Calculated properties

DFT (LDA) gives CdO6Sn2Zn [R3] a calculated bandgap energy of 0.98 eV.
hybrid DFT (HSE06) gives stannite Cu2CdSiTe4 [I-42m] a calculated bandgap energy of 1.32 eV.
LAK predicts that BeMgP4Pb2 [I-4] has a calculated bandgap energy of 0.67 eV.
hybrid DFT (HSE06) predicts that RbCaH2F [P4/mmm] has a calculated bandgap energy of 4.24 eV.
MS-PBEl predicts that chalcopyrite As2GeMg (at 4.5 GPa) has a calculated bandgap energy of 1.43 eV.
DFT (r2SCAN) gives BaH4N4Sr3 [Imm2] a calculated bandgap energy of 1.62 eV.
DD-r2SCANH gives anticotunnite Li2S (-0.5% biaxial strain in the (100) plane) a calculated bandgap energy of 5.99 eV.
hybrid DFT (HSE06) predicts that Mg2Pt3Sc2 [R-3m] has a calculated bandgap energy of 0.00 eV.
hybrid DFT (HSE06) gives Br6CdRhTl [P312] a calculated bandgap energy of 2.75 eV.
hybrid DFT (HSE06) predicts that Mg4Zn3O7 [I4/mmm] (-4.5% biaxial strain in the (001) plane) has a calculated bandgap energy of 3.45 eV.
hybrid DFT (HSE06) gives BaLi4P2 [R-3m] a calculated bandgap energy of 1.37 eV.
hybrid DFT (HSE06) gives RuTa5 [C2/m] (+3% uniaxial strain along [010], other dimensions held) a calculated bandgap energy of 0.00 eV.
hybrid DFT (HSE06) gives tetragonal CsO2 [I4/mmm] a calculated bandgap energy of 0.00 eV.
hybrid DFT (HSE06) gives KO [P-62m] a calculated bandgap energy of 4.10 eV.
DFT (LDA) gives AgGaCl4 [I-4] (remark: doubtful: it relaxed to a cell whose proportions differ from the given one's by over 8%) a calculated bandgap energy of 2.80 eV.
hybrid DFT (HSE06) gives W2SnSe5Te [Cm] a calculated bandgap energy of 0.58 eV.